With RPBE at r2SCAN's lattice, we obtain for a gold substitutional complexed with a boron substitutional in silicon (charge state +1, C_3v symmetry) a mean distance from B to 3 Si neighbours (for the defect's B, 64-site cell, one k-point) of 2.054 Å.